Simulation summary

[BEEF-vdW] Ta2Co (I4/mcm), Pd substituting for Co (Pd_Co), 1 in 8 (remark: doubtful: the average over energy may be far from the value at the Fermi level itself, and can even change the other way): D(E) averaged from about 0.4 eV below to about 0.4 eV above EF = 0.931 states/eV per atom
[r2SCAN+rVV10] NiCu5 (P-3m1): total magnetic moment per atom = 0.06 μB per atom
[DFT (r2SCAN)] SnHg3Se4(110) (Pmn2_1), 11.4 Å film: E_surf = 0.06 J/m^2
[hybrid DFT (HSE06)] Au3In4 (C2/m), neutral B interstitial, 28-atom cell, Au-rich (remark: doubtful: it includes the strain energy of another functional's geometry): defect formation energy = 2.92 eV